First-principles data

| crystal | functional | electronic DOS in a window of about ±0.2 eV centered on the Fermi energy [states/eV per atom] |
|---|---|---|
| AuCu3-type YPt3 | PBE+SOC | 0.717 |